AgLa₅Mg₄ (P4/mmm, No. 123), In substitutional on Ag, 1-in-4 replacement
functional: BEEF-vdW
density of states within about 0.4 eV of the Fermi level: 1.121 states/eV per atom

CuRbS₂Zn (Cmme, No. 67)
functional: HSE06
energy of formation: -0.90 eV/atom

HfS₂Se₂Ti (C2/m, No. 12)
functional: r2SCAN+D3(BJ)
calculated gap between filled and empty levels: 0.189 eV
calculated widest gap near the Fermi level: 0.212 eV

BaHf₄S₈ (R3̄m, No. 166), Cl substitutional on S (site 2 of 2), 1-in-16 replacement
functional: HSE06
remark: doubtful: it includes the strain energy of another functional's geometry
substitution energy: 0.73 eV